Compound  Space group  Case  Theory  Remark  Result
reaction Sc(N(CH3)2)3(g) + 3/2 Si2Cl6(g) → ScSi(s) + 2 SiCl4(g) + 3 CH3NCH2(g) + H2(g) + HCl(g)  -  -  r2SCAN+rVV10//rev-vdW-DF2  this method missed its lab check, putting depositions too far uphill  electronic reaction energy 3.72 eV; reaction free energy with each gas at 1 bar (200 °C) 0.34 eV; reaction free energy with each gas at 1 bar (300 °C) -0.26 eV; reaction free energy with each gas at 1 bar (400 °C) -0.85 eV
single Ti adatom at a square-microfacet (A-type) step on the Co(0001) surface  -  -  transition-state theory on RPBE  the same calculation in r2SCAN+rVV10 missed its lab check on barriers  rate per path of hopping along the step's foot (25 °C) 4.6e+08 s⁻¹; rate per path of hopping along the step's foot (100 °C) 2.6e+09 s⁻¹; rate per path of hopping along the step's foot (250 °C) 1.8e+10 s⁻¹; rate per path of hopping along the step's foot (400 °C) 5.4e+10 s⁻¹
amorphous indium-zinc oxide (5:1 In:Zn)  -  In atom (bonded to 5 O and 1 H; to 6 O without the defect; 2.12 Å from the defect) at an O vacancy holding one H (charge +1; as H on metal; the missing O was bonded to 3 In and 1 Zn; nearest metals In at 2.1 Å, In at 2.2 Å, In at 2.6 Å, Zn at 3.3 Å and In at 3.4 Å)  LAK on r2SCAN geometries  such values missed their lab check, which had only other elements; a learned potential made the glass; the sign means little, as η is near 1  quadrupole coupling C_Q of ¹¹⁵In -218 MHz
reaction Ir(MeCp)(cod)* → Ir(MeCp)* + cod* on Ir(211) precovered with 1.1 (MeCp) per nm²  -  1.82 nm² cell, cod: 1,5-cyclooctadiene  rev-vdW-DF2  this method missed its lab check on clean surfaces' barriers; DFT didn't follow the whole path; it binds differently on the clean surface; the clean surface's value is doubtful  energy of the transition state less that on the clean surface, both relative to the gas 0.73 eV
solution-phase oxidation by HO2⁻ of the Si–Si linkage in Si(SiH3)F2–SiH3 (a cluster mimicking silicon, with water as solvent)  -  with 4 extra water molecules treated explicitly, 1 mol L⁻¹ etchant, oxidation via a multistep mechanism  B3LYP-D4/C-PCM  this method missed its lab check; a deeper minimum may come first, from which it would be higher  Gibbs energy rise at 25 °C (between the two points that set ωB97M-V's barrier) 22.4 kJ/mol
mixed H/I-terminated Si(110), made from the one-H-per-top-Si-atom surface by replacing 4.8 H per nm² with I  -  reaction H(surface) + HI(g) → I(surface) + H2(g), 1.25 nm² supercell  RPBE//r2SCAN+rVV10  r2SCAN+rVV10 missed its lab check on metals  mean reaction energy (from zero up to this coverage) -0.32 eV; mean reaction energy (from 2.4 per nm² up to this coverage) -0.14 eV
a shorted capacitor of polar (Pca21) HfO2 (001) between Mo(110) electrodes  -  8 cation planes thick, bcc Mo strained to fit the film, abrupt single-domain model, polarization counted from cubic fluorite, with 1 O added for each outermost cation at its top interface, polarized toward the top interface, planes counted from the interface that the polarization points away from  r2SCAN+rVV10  not checked against measurements  mean cation Bader charge in cation plane 7 2.65 e; mean cation Bader charge in cation plane 8 2.58 e
C on Ga's site near the interface of Al2O3 on GaN(0001)  -  5.9 Å into the GaN from interface 1, the Ga face, (0001), of GaN against Al2O3  r2SCAN meta-GGA  one site in one model; shallow levels aren't counted  stable charge across the gap of GaN 1 e
zinc blende AlN with B on 16.7% of the cation sites and Lu on 16.7% of the cation sites  -  stress-free, one quasi-random Al32B8Lu8N48 cell  r2SCAN+rVV10  -  mean Bader charge of Al 2.48 e; mean Bader charge of Lu 1.93 e; mean Bader charge of B 2.22 e; mean Bader charge of N -2.35 e
HfO2/GaAs(110) interface with a nearby oxygen vacancy  -  4.2 Å inside the amorphous HfO2 layer from interface 1, the top (110) GaAs face, 4 Hf neighbours bonded  r2SCAN meta-GGA  one site in one model; one charge is only metastable; includes a wider rearrangement of the stack; not converged with the cell's size; the same calculation in HSE06 missed its lab check  transition level above valence band of GaAs (+1/0) -0.01 eV
amorphous indium-zinc oxide (1:5 In:Zn)  -  O atom (bonded to 1 In and 2 Zn at 1.92 to 2.06 Å), defect-free, melt-quenched sample 4  LAK on r2SCAN geometries  such values missed their lab check; a learned potential made the glass  quadrupole coupling C_Q of ¹⁷O 4.60 MHz
HfO2 in the antipolar Pbca structure, dual-substituted on the cation sublattice with 6.25% La and 6.25% Nb  -  epitaxially strained to the (001) plane of the polar phase at 0% biaxial strain, in its own lowest-energy orientation, single Hf28La2Nb2O64 SQS  r2SCAN+rVV10  -  mean Bader charge of La 2.15 e; mean Bader charge of Hf 2.73 e; mean Bader charge of Nb 2.88 e; mean Bader charge of O -1.35 e
antipolar orthorhombic (Pbca) Hf0.5Zr0.5O2 with Al on 6.25% of the cation sites, Gd on 6.25% of the cation sites and compensating vacancies on 3.12% of the O sites  -  stress-free, one quasi-random Hf14Zr14Al2Gd2O62 cell  DFT-LDA  not checked against measurements  shortest edge of the pseudocubic cell 4.999 Å; middle edge of the pseudocubic cell 5.023 Å; longest edge of the pseudocubic cell 5.151 Å
OH-terminated α-cristobalite SiO2(101) with 4.9 single Si-OH groups per nm²  -  band of the C-H stretch of CH2 bonded to two C (mixed with the symmetric C-H stretch of CH2 bonded to two C; one mode per cell) at the reacting site after the step O-H* + Ir(EtCp)(cod) → O-Ir(cod)* + EtCpH (cod = 1,5-cyclooctadiene), 1.6 nm² surface cell  r2SCAN+rVV10  such values missed their lab check in r2SCAN+rVV10; the product may have lower forms  harmonic wavenumber 2988 cm-1; anharmonic wavenumber (Morse estimate) 2855 cm-1; harmonic wavenumber with D in place of H 2177 cm-1
monoclinic HfO2 (-111) surface after fluorination (18.3 × 10¹⁴ F atoms/cm²)  -  Si atom (bonded to 3 H and N) of intact adsorbed SiH3(NiPr2), adsorbed at an areal density of 0.76/nm²  PBEsol ΔSCF on r2SCAN+rVV10 geometries  its lab check passed, but had no case like this; the surface is metastable, as it has a lower form; a bond of the surface opens  core-level Si 2p3/2 binding energy (from the vacuum level of the adsorbate-free surface, calibrated to one measured line) 106.74 eV
diamond (carbon)  -  substitutional chromium dopant, charge 0, spin 1, about Td symmetry, nucleus: C with 4 C at 1.50 to 1.56 Å, 2.57 Å from the atom with the most spin, mean of 12 alike  PBEsol on HSE06 geometries  -  isotropic ¹³C hyperfine coupling a 15.3 MHz; axial ¹³C hyperfine coupling b (A∥ = a + 2b) 1.60 MHz; net spin on the atom (in its Voronoi cell) 0.017 electrons
rutile tin(IV) oxide  P42/mnm  copper dopant on a tin site, overall spin moment 4 μB when the defect charge is +1, 3 μB when it is 0, metastable arrangement when it is 0  DD-r2SCAN  the spin is unsure  mass-weighted displacement ΔQ between the charge states (+1/0) 3.14 amu^½ Å; largest displacement of an atom between the charge states (+1/0) 0.18 Å
alpha-Al2O3  R-3c  Ca on Al's site next to Ge on Al's site, in its lowest form at each charge  DD-r2SCAN  not checked against measurements  relaxation volume (charge +1, Fermi level at the valence band top) 13.2 Å³; relaxation volume (charge +1, Fermi level at the conduction band bottom) 21.2 Å³
wurtzite gallium mononitride  P63mc  arsenic dopant on a nitrogen site next to a phosphorus dopant on a nitrogen site, charge-state-specific ground-state geometry  r2SCAN meta-GGA  not checked against measurements  lowest principal value of the elastic dipole (positive if it expands the crystal) (charge +1, Fermi level at the valence band top) 30.0 eV; middle principal value of the elastic dipole (positive if it expands the crystal) (charge +1, Fermi level at the valence band top) 41.6 eV; highest principal value of the elastic dipole (positive if it expands the crystal) (charge +1, Fermi level at the valence band top) 42.0 eV
bimolecular gas-phase exchange TiI4 + GeH4 → TiHI3 + GeH3I  -  -  CCSD(T)//ωB97X-D3(BJ)  not checked against measurements  reaction enthalpy at 298 K 106.8 kJ/mol
InAl3As4  P-43m  Bi on Al's site, an ordered alloy  HSE06 hybrid DFT  spin-orbit coupling matters here, and is left out  transition level above valence band (+2/+1) 0.44 eV; transition level below conduction band (+2/+1) 1.71 eV; transition level above valence band (+1/0) 0.93 eV; transition level below conduction band (+1/0) 1.22 eV
W2N  I41/amd  free-standing 0.55 nm diameter [110] nanowire, 12 atoms per repeat, as W8N4  PBEsol on rescaled r2SCAN geometries  partly reconstructed from the ideal cut; functionals differ widely on its moments; its moments gain little, and may vanish with more k-points  largest atomic magnetic moment 0.06 μB; lowest atomic magnetic moment (negative if opposed to the largest) 0.00 μB; net sum of the atomic magnetic moments (per 12-atom cell) 0.09 μB
five-coordinate site of GaF3(01-12)  -  reaction Ga(SCH3)3* → Ga vacancy + Ga(SCH3)3(g) at a top Ga atom (originally bonded to 5 F), 2.01 nm² supercell  ωB97M-V//r2SCAN+rVV10  not checked against measurements; a state may be metastable  desorption energy of the etch product 3.61 eV
sinoite (disilicon dinitride oxide)  -  manganese dopant on a silicon site, charge 0, spin 3/2, about C1 symmetry, nucleus: Si with 1 O at 1.62 Å and 3 N at 1.70 to 1.73 Å, 3.02 Å from the atom with the most spin  PBEsol on HSE06 geometries  the isotropic part lacks core polarization  isotropic ²⁹Si hyperfine coupling a -8.12 MHz; axial ²⁹Si hyperfine coupling b (A∥ = a + 2b) -0.78 MHz